Relaxed structures from a DFT study of a Si dangling bond (backed by two Si and one O) near the interface of SiO2 on Si(001)

They can include metastable forms and reference structures, such as a clean host or a free molecule. Learned potentials proposed many of the starting structures, and made any amorphous part.

A reaction's end (H6O86Si166), relaxed in HSE06:
258
Lattice="12.1738 0 0 0 12.1738 0 -0.3008 0.1299 29.8115" pbc="T T T"
O 0.971 8.331 0.029
O 5.985 6.081 0.126
Si 9.371 11.262 0.137
O 3.826 1.379 0.248
Si 2.465 8.955 0.42
O 10.436 10.116 0.515
Si 2.275 0.923 0.568
Si 4.495 5.56 0.646
Si 5.304 1.917 0.72
Si 7.472 6.624 0.691
Si 11.728 7.685 0.652
Si 7.131 10.571 0.658
Si 11.914 3.913 0.768
Si 9.568 3.298 0.929
O 9.868 0.333 1.02
Si 2.332 10.982 1.706
Si 3.525 7.344 1.836
Si 10.918 9.438 1.948
Si 6.123 0.08 1.952
Si 1.124 2.435 1.973
Si 12.105 5.878 2.005
Si 7.214 8.593 1.954
Si 4.829 3.741 2.078
Si 8.421 4.978 2.062
Si 9.664 1.404 2.242
Si 0.526 10.417 3.187
Si 4.182 11.561 3.167
Si 2.929 3.145 3.329
Si 1.773 6.645 3.273
Si 5.331 8.012 3.254
Si 6.646 4.289 3.425
Si 10.255 5.563 3.408
Si 9.048 9.095 3.352
Si 7.811 0.691 3.459
Si 11.588 1.782 3.466
Si 3.551 1.224 4.575
Si 1.134 8.55 4.559
Si 4.758 9.805 4.645
Si 10.881 3.681 4.705
Si 2.369 4.92 4.734
Si 5.995 6.183 4.654
Si 8.448 10.963 4.688
Si -0.044 12.11 4.74
Si 7.207 2.487 4.804
Si 9.658 7.348 4.78
Si 1.785 0.613 6.029
Si 5.334 1.837 6.033
Si 4.205 5.533 6.05
Si 11.529 7.976 6.033
Si 2.936 9.158 5.987
Si 6.6 10.371 6.025
Si 9.068 3.078 6.09
Si 0.524 4.308 6.056
Si 7.802 6.739 6.071
Si 10.266 11.559 6.063
Si 9.671 1.233 7.407
Si 1.143 2.458 7.376
Si 4.776 3.68 7.39
Si 8.429 4.907 7.423
Si -0.071 6.138 7.398
Si 3.569 7.355 7.389
Si 7.207 8.562 7.42
Si 10.884 9.758 7.431
Si 2.36 10.969 7.389
Si 5.988 12.198 7.389
Si 7.825 0.642 8.741
Si 2.955 3.081 8.746
Si 11.495 1.86 8.751
Si 6.598 4.276 8.764
Si 10.271 5.527 8.753
Si 1.752 6.729 8.754
Si 5.389 7.94 8.774
Si 9.045 9.147 8.778
Si 0.535 10.398 8.767
Si 4.174 11.574 8.753
Si -0.077 0.055 10.123
Si 3.561 1.247 10.092
Si 7.234 2.465 10.117
Si 10.898 3.699 10.108
Si 2.366 4.901 10.116
Si 5.984 6.096 10.138
Si 9.637 7.308 10.139
Si 1.125 8.55 10.099
Si 4.782 9.765 10.12
Si 8.436 10.999 10.104
Si 5.392 1.842 11.442
Si 2.947 9.14 11.45
Si 1.747 0.66 11.481
Si 9.066 3.108 11.467
Si 0.564 4.278 11.479
Si 4.16 5.504 11.521
Si 7.812 6.686 11.509
Si 11.475 7.937 11.459
Si 6.608 10.393 11.457
Si 10.257 11.624 11.462
Si 9.681 1.303 12.818
Si 4.796 3.639 12.833
Si -0.032 6.114 12.806
Si 7.19 8.554 12.79
Si 10.826 9.766 12.778
Si 2.318 10.96 12.77
Si 5.996 12.217 12.819
Si 1.183 2.479 12.891
Si 8.452 4.874 12.915
Si 3.525 7.351 12.868
Si 7.835 0.713 14.144
Si 8.974 9.226 14.13
Si 0.482 10.353 14.099
Si 4.138 11.548 14.111
Si 11.508 1.863 14.211
Si 10.355 5.549 14.189
Si 5.379 7.978 14.166
Si 3.05 3.009 14.278
Si 6.57 4.229 14.254
Si 1.716 6.722 14.266
Si 5.986 6.153 15.489
Si 9.713 7.44 15.455
Si 4.775 9.789 15.536
Si 8.474 11.105 15.471
Si 11.972 12.117 15.472
Si 3.577 1.089 15.606
Si 10.964 3.716 15.586
Si 2.505 4.899 15.583
Si 1.014 8.58 15.575
Si 7.105 2.362 15.689
Si 8.873 3.56 16.689
Si 7.955 6.563 16.662
Si 6.488 10.911 16.719
Si 1.74 0.098 16.769
Si 2.824 9.369 16.803
Si 0.701 4.33 16.927
Si 11.198 8.576 16.921
Si 5.527 1.008 16.977
Si 4.302 5.574 17.003
Si 10.212 11.656 17
O 8.332 5.023 17.168
O 10.69 10.049 17.335
O 2.33 10.838 17.308
O 0.405 5.79 17.588
H 4.777 4.352 17.719
O 7.836 7.559 17.946
O 3.071 8.429 18.143
O 6.9 10.121 18.119
O 1.287 0.783 18.18
O 1.052 3.367 18.202
H 9.518 2.102 18.443
O 9.225 3.042 18.374
O 11.3 7.85 18.392
Si 4.142 7.308 18.632
Si 11.707 6.363 18.807
Si 7.028 8.663 18.796
O 10.389 5.421 18.942
Si 1.606 2.095 19.03
O 5.533 8.074 18.959
Si 4.611 1.323 19.187
O 3.214 2.192 19.243
Si 9.684 4.17 19.613
O 4.317 12.015 19.815
O 3.714 6.716 20.112
O 5.659 2.092 20.164
O 0.367 6.321 20.167
O 7.825 8.823 20.191
O 0.796 1.968 20.435
O 10.725 3.312 20.427
O 8.377 4.611 20.384
H 2.122 11.012 20.61
O 6.072 5.725 20.782
H 2.392 7.956 21.038
O 8.028 1.461 21.086
Si 3.457 11.389 21.063
O 10.607 0.833 21.163
Si 11.556 2.151 21.178
O 8.711 11.135 21.15
Si 4.698 6.356 21.367
Si 6.561 2.004 21.498
Si 7.256 4.913 21.507
Si 8.107 9.684 21.524
Si 0.523 6.961 21.638
Si 9.12 0.417 21.674
O 1.692 8.066 21.686
O 4.198 10.098 21.695
O 11.31 7.659 22.049
O 6.733 3.501 22.085
O 3.356 0.351 22.217
O 5.045 7.691 22.193
O 4.01 5.227 22.289
O 6.71 9.803 22.309
O 9.174 9.01 22.508
O 5.869 1.071 22.632
O 0.795 5.708 22.621
Si 5.224 9.248 22.591
O 11.777 2.671 22.686
O 7.791 5.81 22.737
Si 4.345 1.136 23.213
O 3.916 2.685 23.167
O 9.968 4.564 23.183
Si 10.376 8.231 23.217
O 9.039 0.527 23.286
Si 3.882 4.235 23.559
Si 11.009 3.515 23.834
Si 8.953 5.634 23.852
O 9.729 7.023 24.087
Si 1.088 5.322 24.152
O 11.262 9.144 24.221
O 4.986 9.413 24.191
O 2.459 4.505 24.254
O 11.315 0.25 24.474
Si 9.863 0.937 24.606
O 5.045 4.53 24.649
O 4.251 0.463 24.69
O 10.116 2.525 24.736
O -0.082 4.337 24.7
O 1.161 6.67 25.018
O 1.706 11.999 24.972
O 4.803 7.056 25.155
O 8.389 5.1 25.257
Si 5.432 8.51 25.464
O 7.056 8.509 25.625
Si 0.232 12.153 25.62
Si 11.178 9.367 25.832
Si 3.094 12.282 25.769
O 9.087 0.459 25.913
Si 4.946 5.611 25.851
O 9.591 9.411 26.111
O -0.242 10.739 26.288
Si 1.132 7.371 26.47
O 2.264 8.524 26.51
O 0.328 1.3 26.592
O 11.875 8.124 26.618
Si 8.075 9.271 26.636
O 2.918 1.394 26.742
Si 7.757 5.074 26.742
O 6.284 5.726 26.732
O 3.309 11.008 26.732
O 3.683 5.214 26.754
O 7.477 10.766 26.82
O 4.812 8.987 26.884
O 7.475 3.559 27.205
Si 8.299 12.105 27.2
Si 3.318 9.486 27.265
Si 1.57 1.921 27.478
O 1.757 3.542 27.632
O 1.402 6.198 27.571
O 8.729 5.897 27.745
O 7.298 1.049 27.77
Si 2.49 4.998 27.811
O 8.167 8.48 28.038
Si 7.299 2.524 28.426
O 9.332 11.727 28.381
Si 8.739 7.158 28.798
O 1.292 1.21 28.906
O 3.008 9.393 28.851
H -0.165 4.275 29.169
H 6.044 10.488 29.226
O 5.905 2.596 29.26
O 3.179 5.173 29.266
O 10.264 7.429 29.34
O 8.564 2.824 29.375
